Simulation summary

Formula, Symmetry, Functional, Surface energy per unit area [J/m2]
Zn7Ge(SH)12Cl4 (11-1) surface, #5, r2SCAN, 0.27